DFT results

amorphous SiO₂ with 4.1 OH/nm², H2 adsorbed on a full inhibitor layer of methanesulfonic acid (bound by MeSO3H + OH* → CH3SO3* + H2O; 3.4 per nm²), A = 1.45 nm² per cell by optB88-vdW//r2SCAN+rVV10 (remark: r2SCAN+rVV10 missed its lab check on layers' densities and losses; one patch of a glass that a learned potential made; the slab has a lower form) -> energy change on adsorption of the intact molecule (negative if bound) -0.16 eV
bare ruthenium(0001), tricarbonyl(2,3-dimethylbutadiene)ruthenium adsorbed on a full inhibitor layer of butylphosphonic acid (bound by BuPO3H2 → PC4H10O3* + ½ H2; 5.7 per nm²), A = 1.57 nm² per cell by rev-vdW-DF2//r2SCAN+rVV10 (remark: not checked against measurements; the reference layer relaxed to a lower form) -> energy change on adsorption of the intact molecule (negative if bound) -0.44 eV
amorphous HfO2 with 6.7 OH per nm², CF3COOH adsorbed, 1.19 nm² cell by ωB97M-V//r2SCAN+rVV10 (remark: not checked against measurements; one patch of a glass that a learned potential made) -> energy change on adsorption of the intact molecule (negative if bound) -1.16 eV
amorphous Si₃N₄ surface with 4.3 NH₂ nm⁻² and 4.3 NH nm⁻², bis(ethylcyclopentadienyl)ruthenium adsorbed on a full inhibitor layer of dichlorodimethylsilane (bound by SiMe2Cl2 + H* → SiC2H6Cl* + HCl; 2.6 per nm²), A = 1.16 nm² per cell by rev-vdW-DF2//r2SCAN+rVV10 (remark: not checked against measurements; one patch of a glass that a learned potential made; the slab has a lower form) -> energy change on adsorption of the intact molecule (negative if bound) -0.76 eV